First-principles data

Within r²SCAN+rVV10, SbPO₂F₆ [P1̄, #2] is found to have a compression modulus of 16 GPa.
Sc₃In₂Te₆ [C2/m, #12] was studied in r²SCAN+rVV10, where its compression modulus equals 36 GPa.